{"compound": "AgAu2", "space_group": "I4/mmm, #139", "system": "point defect Li(Ag), 1/9 substitution", "method": "HISS", "near-Fermi-level density of states (DOS, window half-width ≈ 0.4 eV) [states/eV per atom]": 0.229}
{"compound": "ScTaCo2Bi2", "space_group": "Pmn21", "system": "(100) surface, 6.4 Å film", "method": "DFT (LDA)", "remark": "doubtful: it includes the strain energy of another functional's geometry", "surface formation energy [J m-2]": 1.77}
{"compound": "Al3MoTi4", "space_group": "P4/mmm, #123", "method": "r2SCAN+SOC", "near-Fermi-level density of states (DOS, window half-width ≈ 0.4 eV) [states/eV per atom]": 0.773}
{"compound": "Ta2S", "system": "sheet", "method": "optB88-vdW", "electron work function [eV]": 4.14}
{"compound": "Mn2Rh3Ge", "space_group": "Cmmm", "system": "(010) surface, 19.2 Å film", "method": "DFT-PBEsol", "electron work function [eV]": 4.73}
{"compound": "InNi4Pd", "space_group": "F-43m, #216", "system": "point defect Cd(In), 1/4 substitution", "method": "MS-B86bl", "near-Fermi-level density of states (DOS, window half-width ≈ 0.4 eV) [states/eV per atom]": 1.101}
{"compound": "NbMo3As6", "space_group": "Cm", "system": "neutral B interstitial, 30-atom cell, from the pure elements", "method": "r2SCAN+SOC", "remark": "doubtful: it includes the strain energy of another functional's geometry", "defect formation enthalpy ΔH_f [eV]": 0.54}
{"compound": "Nb2RuAl3", "space_group": "P63/mmc", "system": "(10-10) surface, 8.9 Å film", "method": "DFT-PBEsol", "surface formation energy [J m-2]": 1.94}
{"compound": "AlAgNaBS4", "space_group": "C2, #5", "method": "DFT-HSE06", "computed E_gap [eV]": 3.50}
{"compound": "alpha-quartz GeO2", "space_group": "P3121", "system": "Ni substituting for Ge, 16.7% Ni", "method": "PBEsol+U", "remark": "doubtful", "computed largest spacing between adjacent energy levels near the Fermi level [eV]": 1.022, "lab value": "undoped GeO2 (hexagonal, quartz type, P3121): band gap 6.6 eV"}
{"compound": "MnLi2F5", "space_group": "C2/c, #15", "system": "point defect Va(F)⁰ (next to 3 Li and 1 Mn), 32-atom host supercell, chemical potentials taken from the elemental phases", "method": "DFT-PBEsol", "defect formation enthalpy ΔH_f [eV]": 3.85}
{"compound": "ThNI", "space_group": "P4/nmm, #129", "system": "sheet, 1L", "method": "HSE06+D3(BJ)", "computed E_gap [eV]": 3.87}
{"compound": "CuZr6As2", "system": "(10-10) film, with a thickness of about 13 Å, orientation given in the ordered crystal's own axes", "method": "DFT-PBEsol", "near-Fermi-level density of states (DOS, window half-width ≈ 0.2 eV) [states/eV per atom]": 1.037}
{"compound": "AuSrSi", "space_group": "P-6m2, #187", "system": "point defect Pb(Si), 1/8 substitution", "method": "PBEsol+SOC", "substitution energy [eV]": 0.52}
{"compound": "Ga8Al2N4As5P", "space_group": "Pm", "method": "DFT-r2SCAN", "volume [Å³ per atom]": 17.7}
{"compound": "Mo3N2", "space_group": "R-3m, #166", "method": "HSE12s", "computed E_gap [eV]": 0.00}
{"compound": "Sn3GeS2Se6", "space_group": "P3m1", "system": "neutral S-on-Se antisite (site 2 of 6), 36-atom cell", "method": "r2SCAN+D3(BJ)", "average outward relaxation of the first-neighbor shell around the defect [Å]": -0.030, "maximum change in position of a host atom [Å]": 0.030}
{"compound": "Nb2Ba3S7", "space_group": "I4/mmm, #139", "system": "point defect S(i)⁰, periodic cell with 24 atoms", "method": "MS-B86bl", "near-Fermi-level density of states (DOS, window half-width ≈ 0.4 eV) [states/eV per atom]": 0.262}
{"compound": "HfTi3C2Se2", "space_group": "P3m1", "system": "B substituting for C (next to 3 Hf and 3 Ti), 1 in 8", "method": "DFT-r2SCAN", "computed HOMO-LUMO energy gap ΔE_HL [eV]": 0.000}
{"compound": "Sr2SiGeH12", "space_group": "R-3m, #166", "method": "revM06", "volume [Å³ per atom]": 10.3}
{"compound": "ZrSi3S8", "space_group": "P-3m1", "method": "r2SCAN+rVV10", "remark": "doubtful: the cell and its end members may not have kept one structure", "alloy formation enthalpy from the P-3m1 parent compounds SiS2 and ZrS2 [meV atom⁻¹]": 124.3}
{"compound": "InAg2Mg8(010) surface", "space_group": "Imm2, #44", "system": "7.1 Å thick", "method": "DFT-HSE06", "near-Fermi-level density of states (DOS, window half-width ≈ 0.2 eV) [states/eV per atom]": 0.288}
{"compound": "TiZr4ScSi4", "space_group": "P4/m, #83", "system": "point defect Ge(Si), 1/16 substitution", "method": "DFT-r2SCAN", "substitution energy [eV]": 0.09}
{"compound": "WC-type MoC", "system": "point defect Pt(Mo), 1/18 substitution", "method": "DFT-PBEsol", "near-Fermi-level density of states (DOS, window half-width ≈ 0.4 eV) [states/eV per atom]": 0.268}
{"compound": "HgSrO2", "system": "(11-20) film, film thickness ~12 Å", "method": "optB88-vdW", "E_vac − E_CBM [eV]": 2.14}
{"compound": "BiSnCuCo(11-20) surface", "space_group": "P3m1, #156", "system": "8.1 Å thick", "method": "DFT (LDA)", "remark": "doubtful: it includes the strain energy of another functional's geometry", "surface formation energy [J m-2]": 1.21}
{"compound": "NiPt2Y3", "system": "(110) film, slab thickness ca. 12 Å, Miller indices {110} in the underlying cubic lattice, Co substitution at the outermost Pt positions", "method": "HSE03", "near-Fermi-level density of states (DOS, window half-width ≈ 0.2 eV) [states/eV per atom]": 0.679}
{"compound": "Sn2NbTaZrHf", "space_group": "C2, #5", "method": "optPBE-vdW", "near-Fermi-level density of states (DOS, window half-width ≈ 0.4 eV) [states/eV per atom]": 0.611, "alloy formation enthalpy from the I4mm parent compounds HfZrNb2Sn2 and HfZrTa2Sn2 [meV atom⁻¹]": -0.201}
{"compound": "pyrite-type GeN2", "system": "point defect Si(N), 1/16 substitution", "method": "DFT-HSE06", "computed largest spacing between adjacent energy levels near the Fermi level [eV]": 1.924, "computed HOMO-LUMO energy gap ΔE_HL [eV]": 0.000}
{"compound": "ZnGa4Al5", "space_group": "P2/m", "system": "(110) surface, 4.1 Å film", "method": "HSEsol", "computed E_gap [eV]": 0.00}
{"compound": "Co2NiRu5Ge2Si6", "space_group": "P1", "method": "DFT-r2SCAN", "near-Fermi-level density of states (DOS, window half-width ≈ 0.4 eV) [states/eV per atom]": 0.498, "alloy formation enthalpy from the R3 parent compounds CoNi3GeSi3 and CoRu3GeSi3 [meV atom⁻¹]": -2.694}
{"compound": "SrHN(001) surface", "space_group": "Cmcm, #63", "system": "8.1 Å thick", "method": "DFT-HSE06", "VBM depth below vacuum [eV]": 3.19}